DFT results

compound, system, theory, remark, result
a-HfO2 with a surface OH coverage of 6.7 per nm², "tetraisopropoxohafnium adsorbed on a full inhibitor layer of bis(dimethylamino)dimethylsilane (bound by SiMe2(NMe2)2 + H* → SiC4H12N* + C2H7N; 1.7 per nm²), less one molecule per cell,, 1.19 nm² periodic slab model", transition-state theory on optB88-vdW//r2SCAN+rVV10, not checked against measurements; crowded by its periodic images; one patch of a glass that a learned potential made; with estimated vibrations, Arrhenius activation energy of molecular desorption (250 °C) 2.10 eV; log10 of the rate constant of molecular desorption in s⁻¹ (150 °C) -1.2; log10 of the rate constant of molecular desorption in s⁻¹ (250 °C) 3.6; log10 of the rate constant of molecular desorption in s⁻¹ (350 °C) 6.8
"W(110), with half a layer of O in threefold hollows (2×1)", "reaction Ru(tmm)(CO)3 → C7H5O3Ru* + H* (by C-H scission, on the surface's metal atoms; Ru(tmm)(CO)3 = tricarbonyl(trimethylenemethane)ruthenium), 1.13 nm² cell, gas at 10 Pa", transition-state theory on r2SCAN+rVV10, "this method missed its lab check on sticking probabilities; a lower, reacted state exists; a structure isn't fully relaxed; the saddle may be that of another motion", log10 of the reverse rate constant in s⁻¹ (250 °C) 0.4; log10 of the reaction probability per collision (250 °C) -5.4
amorphous SiO2 with 4.1 OH per nm², "HfCl4 adsorbed on a full inhibitor layer of (dimethylamino)dimethyl(octyl)silane (bound by SiMe2(nOct)(NMe2) + H* → SiC10H23* + C2H7N; 2.8 per nm²), less one molecule per cell,, 1.45 nm² cell", HSE06-D3(BJ)//r2SCAN+rVV10, not checked against measurements; one patch of a glass that a learned potential made; the reference layer relaxed to a lower form; the slab has a lower form, molecular adsorption energy (negative if bound) -1.08 eV
clean (111) facet of Cu, "reaction Ru(EtCp)2 → C14H17Ru* + H* (by C-H scission; Ru(EtCp)2 = bis(ethylcyclopentadienyl)ruthenium) at a full inhibitor layer of p-toluidine (bound by toluidine → C7H8N* + ½ H2; 4.0 per nm²), 1.48 nm² periodic slab model", r2SCAN+rVV10, -, reacting C-H distance at the transition state 1.84 Å; reacting H-Cu distance at the transition state 1.61 Å; reacting C-Cu distance at the transition state 2.23 Å